Calculated properties

PBE0-D3(BJ)//ωB97X-D3(BJ) gives the unimolecular gas-phase decomposition of AsH2(SiH3) to AsH2 + SiH3 (remark: not checked against measurements) an energy required to break the bond at T = 0 K of 2.73 eV. HSE06 ΔSCF on r²SCAN geometries predicts that a metal with a share of the trapped electrons at an O vacancy holding one H (charge -1; with two electrons trapped on metals) in amorphous oxide of In and Ga in the atomic ratio 1:2 (remark: not checked against measurements; a learned potential made the glass; without the cell's charged background, about 0.2 eV higher per unit of positive charge; some sites may ionize in a larger cell; most sites are probably less stable than at charge +1) has a site-averaged In 3d CLS (8 In sites, site BE minus mean In BE in the defect-free film) of -0.51 eV, a lower end of the range of In 3d binding-energy shifts ΔEb at 8 In sites (zero at the In mean of the film without defects) of -1.10 eV and an In 3d BE shift vs. the defect-free film's In mean (highest of 8 sites occupied by In) of 0.05 eV. ωB97M-V//ωB97X-D3(BJ) predicts that the gas-phase dissociation WCl4(OH) → WCl4 + OH (remark: not checked against measurements) has an energy required to break the bond at T = 0 K of 3.45 eV. LAK on r²SCAN geometries predicts that GaN (P63mc) with Te on 1.39% of the N sites (6.1×10²⁰ cm⁻³) (periodic array of neutral dopants, at the undoped r2SCAN lattice, no spin-orbit coupling) (remark: not checked against measurements) has a free-electron-to-donor ratio n/ND of 1. PBEsol predicts that wurtzite AlN doped with La (25% of all cation sites), with the dopants filling adjacent c-planes in sequence (Al36La12N48 periodic cell, no epitaxial constraint, relaxed lattice) (remark: the same calculation in r2SCAN+rVV10 missed its lab check; the cell is held, and may deform if free) has an ε∞ (E ⊥ c) of 7.63 and an ε∞ (E ∥ c) of 6.23. HSE06 on r²SCAN geometries gives an In atom (neighbours O at 2.10, 2.11, 2.15, 2.25, 2.29 and 2.63 Å; nearest metal Ga at 3.12 Å; 4.17 Å from the defect) at an O vacancy (charge +1; the missing O was bonded to 2 In and 1 Ga; nearest metals In at 1.7 Å, Ga at 1.8 Å, In at 2.5 Å, Ga at 2.9 Å and Zn at 3.0 Å) in amorphous In-Ga-Zn oxide (In:Ga:Zn = 2:3:1) (remark: not checked against measurements; a learned potential made the glass; this method's Ga and In couplings were 30 to 70% too small in two measured radicals; the isotropic part lacks core polarization; this form is never the stable one in HSE06) an isotropic hyperfine parameter a for In-115 of 70.8 MHz, a ¹¹⁵In hyperfine coupling tensor principal component (smallest in magnitude) of 66.3 MHz, a ¹¹⁵In HFCC (intermediate-magnitude principal component) of 67.1 MHz and a ¹¹⁵In HFCC (largest-magnitude principal component) of 79.0 MHz. RPBE on r²SCAN geometries gives Si at an W site in a-WN (averaged over sites) (remark: not checked against measurements; a learned potential made the glass; some hops don't start from their lowest state; sites were chosen for an easy hop of the host's atom) a jump barrier into an adjacent tungsten vacancy of 0.48 eV. scalar-relativistic MP2 predicts that an isolated pair of neutral Zn and Cd atoms (lowest electronic state found, relative to the separate atoms) (remark: not checked against measurements) has an interaction energy ΔE_int at 1.5 Å of 18.66 eV, an interaction energy ΔE_int at 1.6 Å of 12.37 eV, an interaction energy ΔE_int at 1.8 Å of 5.556 eV, an interaction energy ΔE_int at 2 Å of 2.535 eV, an interaction energy ΔE_int at 2.2 Å of 1.156 eV and an interaction energy ΔE_int at 2.4 Å of 0.511 eV.